Computed values

We ran DFT (r2SCAN) on Ga2ZnPdSc4 in R-3m, #166 and found that its average QTAIM atomic volume of Sc is 11.8 Å3, its average QTAIM atomic volume of Pd is 26.4 Å3, its average QTAIM atomic volume of Zn is 22.6 Å3 and its average QTAIM atomic volume of Ga is 25.7 Å3.
When Li4MnRhO6 in C2 is calculated with r²SCAN+U, the average QTAIM atomic volume of Li is 2.9 Å3, the average QTAIM atomic volume of Mn is 6.6 Å3, the average QTAIM atomic volume of Rh is 10.7 Å3 and the average QTAIM atomic volume of O is 12.4 Å3.
We ran DFT (r2SCAN) on Ni3Sc3Si in C2/m, #12 and found that its average QTAIM atomic volume of Sc is 11.6 Å3, its average QTAIM atomic volume of Ni is 20.0 Å3 and its average QTAIM atomic volume of Si is 17.2 Å3.
When red lead in Pbam, #55 is calculated with DFT (r2SCAN), the average QTAIM atomic volume of Pb is 20.9 Å3 and the average QTAIM atomic volume of O is 14.2 Å3.
We ran DFT (r2SCAN) on rubidium tetraperoxotantalate in I-42m, #121 and found that its average QTAIM atomic volume of Rb is 25.3 Å3, its average QTAIM atomic volume of Ta is 9.0 Å3 and its average QTAIM atomic volume of O is 14.5 Å3.
When Hf9Mo4S in P63/mmc is calculated with DFT (r2SCAN), the average QTAIM atomic volume of Hf is 18.6 Å3, the average QTAIM atomic volume of Mo is 21.8 Å3 and the average QTAIM atomic volume of S is 21.5 Å3.
When zirconium nitride chloride in R-3m, #166 is calculated with r²SCAN+rVV10, the average QTAIM atomic volume of Zr is 11.1 Å3, the average QTAIM atomic volume of N is 13.2 Å3 and the average QTAIM atomic volume of Cl is 27.6 Å3.
When TaRhMnO6 in P4_2nm, #102 is calculated with r²SCAN+U, the average QTAIM atomic volume of Mn is 6.7 Å3, the average QTAIM atomic volume of Rh is 11.5 Å3, the average QTAIM atomic volume of Ta is 9.0 Å3 and the average QTAIM atomic volume of O is 11.3 Å3.